Calculated properties

With HSEsol, we obtain for orthorhombic Ruddlesden–Popper La4310 (Cmce) a magnetic moment per atom of 0.24 μ_B/atom.